With TASK, we obtain for an As vacancy with 2 F atoms added near the interface between Al2O3 and cation-terminated In0.5Ga0.5As(001) (2.0 Å deep in In0.5Ga0.5As, from interface 1 at its cation-terminated top (001) face bordering Al2O3) (remark: one site in one model; one charge is only metastable; the same calculation in HSE06 missed its lab check) a thermodynamic charge transition level ε(+1/0) referenced to the In0.5Ga0.5As valence band maximum of 1.21 eV.